At the r2SCAN+D3(BJ) level, a 2D sheet of Sn<sub>3</sub>PtS<sub>8</sub> in R-3m, rhombohedral (1 layer) shows an E<sub>vac</sub> − E<sub>VBM</sub> of 6.8 eV.